Q: What does HSE06 hybrid DFT give for Au2 Ba1 Se4 Sn1 in I222?
A: The harmonic mean of the directional hole effective masses is 0.548 m_0.

Q: What does DFT (PBEsol) give for NaSnF2Br in P21/m (remark: doubtful)?
A: The harmonic mean of the directional hole effective masses is 1.220 m_0.

Task: estimate the r2SCAN meta-GGA result for B1 Ga2 P3 in P3m1.
Answer: harmonic mean of the directional hole effective masses 0.245 m_0

Q: What does DFT (PBEsol) give for ordered Ga₀.₂Al₀.₈N in I4/m (remark: doubtful)?
A: The harmonic mean of the directional hole effective masses is 0.583 m_0.

Task: estimate the r2SCAN meta-GGA result for ordered Ag₂Si₀.₅Ge₀.₅S₃ in P2₁.
Answer: harmonic mean of the directional hole effective masses 1.937 m_0

Task: estimate the DFT-LDA result for Cl2 I1 K1 in P6₃/mmc.
Answer: harmonic mean of the directional hole effective masses 1.507 m_0, c11 13.73 GPa, c12 12.73 GPa, c13 17.26 GPa and c33 35.23 GPa

Task: estimate the DFT (PBEsol) result for Ba2Ca2Sn2AsP3 in Cm.
Answer: harmonic mean of the directional hole effective masses 0.318 m_0 and mixing energy relative to BaCaSnAs₂ and BaCaSnP₂ in the Cmc21 structure 6.981 meV per atom

Q: What does HSE06+D3(BJ) give for Hf1 Se4 Te1 in P2/m (remark: doubtful)?
A: The harmonic mean of the directional hole effective masses is 0.162 m_0.

Task: estimate the HSE06 hybrid DFT result for Ag1 Au1 Cs10 O4 Te2 in I4/mmm (remark: doubtful).
Answer: harmonic mean of the directional hole effective masses 1.794 m_0

Task: estimate the r2SCAN meta-GGA result for Br3 Pb1 Tl1 in Cmcm.
Answer: harmonic mean of the directional hole effective masses 0.722 m_0

Q: What does HSE06 hybrid DFT give for CdMg2S2Se in Cm?
A: The harmonic mean of the directional hole effective masses is 0.477 m_0.

Q: What does DFT-LDA give for a sheet of TiSnPtS6 in R3 (2 layers)?
A: The harmonic mean of the directional hole effective masses is 0.469 m_0.

Task: estimate the DFT (PBEsol) result for ordered AlAs₀.₂₅Sb₀.₇₅ in I4̄2m.
Answer: harmonic mean of the directional hole effective masses 0.183 m_0, Voigt–Reuss–Hill shear modulus 30.88 GPa, VRH Young's modulus 78.62 GPa, c11 86.29 GPa, c12 43.47 GPa and c13 43.59 GPa

Q: What does HSE06 hybrid DFT give for ordered FeSi₁.₇₅Ge₀.₂₅ in Imm2?
A: The harmonic mean of the directional hole effective masses is 0.256 m_0 and the mixing energy relative to FeGe₂ and FeSi₂ in the P42/mnm structure is 8.249 meV per atom.

Q: What does N12 give for a sheet of PbCdBr2I2 in C2/m (4 layers)?
A: The harmonic mean of the directional hole effective masses is 0.729 m_0.

Q: What does r2SCAN+SOC give for ZnInAsSe in R3m?
A: The harmonic mean of the directional hole effective masses is 0.110 m_0.

Task: estimate the HSE06 hybrid DFT result for Mg6 S5 Te1 in C222 (remark: doubtful).
Answer: harmonic mean of the directional hole effective masses 1.034 m_0

Task: estimate the DFT (PBEsol) result for S3 Sn1 Zr1 in Pnma.
Answer: harmonic mean of the directional hole effective masses 0.636 m_0

Task: estimate the r2SCAN meta-GGA result for tetragonal CaTiO₃ perovskite (remark: doubtful).
Answer: harmonic mean of the directional hole effective masses 1.899 m_0

Q: What does optB88-vdW give for a 2D form of H2 Li1 N1 in C2/c (2L)?
A: The harmonic mean of the directional hole effective masses is 1.083 m_0.

Q: What does r2SCAN+D3(BJ) give for Sc4Se3Te3 in C2/m?
A: The harmonic mean of the directional hole effective masses is 0.333 m_0.

Q: What does rev-vdW-DF2 give for ordered BaCdPBr₀.₇₅Cl₀.₂₅ in R3m (remark: doubtful)?
A: The harmonic mean of the directional hole effective masses is 0.366 m_0.

Task: estimate the r2SCAN meta-GGA result for Hg3 Pb3 S1 Se1 Te4 in Cm.
Answer: harmonic mean of the directional hole effective masses 0.508 m_0 and mixing energy relative to Pb₃Hg₃SeTe₅ and Pb₃Hg₃SeS₅ in the Cm structure 22.23 meV per atom

Task: estimate the DFT (PBEsol) result for ordered Cs₀.₈K₀.₂H in R3̄m.
Answer: harmonic mean of the directional hole effective masses 0.647 m_0, Voigt–Reuss–Hill shear modulus 7.73 GPa, VRH Young's modulus 18.73 GPa, c11 19.73 GPa and c12 5.63 GPa

Q: What does DFT (PBEsol) give for BaPo in Fm-3m?
A: The harmonic mean of the directional hole effective masses is 0.284 m_0, the Voigt–Reuss–Hill shear modulus is 15.92 GPa, the VRH Young's modulus is 40.32 GPa, the c11 is 71.11 GPa and the c12 is 7.64 GPa.

Task: estimate the DFT (PBEsol) result for K2CeAg2S4 in C2/m (remark: doubtful).
Answer: harmonic mean of the directional hole effective masses 1.062 m_0

Q: What does rev-vdW-DF2 give for ordered As₂Te₁.₅S₁.₅ in Cm (remark: doubtful)?
A: The harmonic mean of the directional hole effective masses is 0.833 m_0.

Q: What does r2SCAN meta-GGA give for Sc2 Te3 in R3̄?
A: The harmonic mean of the directional hole effective masses is 0.218 m_0.

Task: estimate the TM result for Ag3 Au1 Ca2 Ge2 S4 Se4 in P2.
Answer: harmonic mean of the directional hole effective masses 0.551 m_0

Task: estimate the DFT-LDA result for ordered KC₂N₂I₀.₅Br₀.₅ in C2/m (remark: doubtful).
Answer: harmonic mean of the directional hole effective masses 1.762 m_0

Task: estimate the DFT (PBEsol) result for ordered AgTe₀.₅S₁.₅ in Cc.
Answer: harmonic mean of the directional hole effective masses 0.763 m_0

Task: estimate the HSE06 hybrid DFT result for Cl1 Co1 F1 in P2₁/m (remark: doubtful).
Answer: harmonic mean of the directional hole effective masses 3.695 m_0